Simulation summary

## m-HfO2, Si_Hf-Sr_Hf complex, charge -1, spin 1/2, about C1 symmetry, nucleus: Hf with 7 O at 2.01 to 2.33 Å, 2.1 Å from the atom with the most spin
r2SCAN on HSE06 geometries results
remark: this charge is never the stable one
local spin population from Voronoi analysis: -0.002 electrons

## Si, Au_Si-Fe_i complex, charge +1, spin 1, about Cs symmetry, nucleus: Si with 3 Si at 2.34 to 2.35 Å, 1 Au at 2.48 Å and 1 Fe at 2.85 Å, 2.85 Å from the atom with the most spin
PBEsol on HSE06 geometries results
remark: another electronic state than HSE06's; may be spin-contaminated
local spin population from Voronoi analysis: -0.089 electrons

## A-La2O3, N_O-Zr_La complex, charge +1, spin 1/2, on the O site with 6 La at a mean 2.73 Å, about C1 symmetry, nucleus: La with 7 O at 2.35 to 2.79 Å, 4.85 Å from the atom with the most spin
PBEsol on HSE06 geometries results
remark: this charge is never the stable one
local spin population from Voronoi analysis: 0.003 electrons

## 4H-SiC [P63mc, #186], Cl_C-Mg_Si complex, 4H polytype, charge 0, spin 1/2, on the hexagonal site of C and the quasi-cubic site of Si, about C1 symmetry, nucleus: Cl with 3 Si at 2.21 to 2.47 Å and 1 Mg at 2.32 Å, part of the defect, 2.47 Å from the atom with the most spin
DD-PBE0 on HSE06 geometries results
local spin population from Voronoi analysis: 0.021 electrons

## Ge, N_Ge-O_i complex, at the measured lattice, charge 0, spin 1/2, about C1 symmetry, nucleus: Ge with 3 Ge at 2.45 Å, with the most spin
r2SCAN on HSE06 geometries results
local spin population from Voronoi analysis: 0.448 electrons

## corundum (Al2O3), Ga_Al-Y_Al complex, charge -1, spin 1/2, about C1 symmetry, nucleus: Ga with 4 O at 1.88 to 2.23 Å, part of the defect and with the most spin
r2SCAN on HSE06 geometries results
remark: this charge is never the stable one
local spin population from Voronoi analysis: 0.411 electrons

## cubic diamond (C), Y_C, charge +2, spin 3/2, about C3v symmetry, nucleus: C with 4 C at 1.52 to 1.55 Å, 2.21 Å from the atom with the most spin, mean of 3 alike
r2SCAN on HSE06 geometries results
remark: the ground state is unsure
local spin population from Voronoi analysis: 0.034 electrons

## HfZrO4 [Pc, #7], Ga_Hf-Ti_Hf complex, polar orthorhombic phase, Hf and Zr in alternate (001) planes, charge 0, spin 1/2, about C1 symmetry, nucleus: Zr with 7 O at 2.03 to 2.29 Å, 3.53 Å from the atom with the most spin
r2SCAN on HSE06 geometries results
remark: a lower, rearranged state exists
local spin population from Voronoi analysis: -0.003 electrons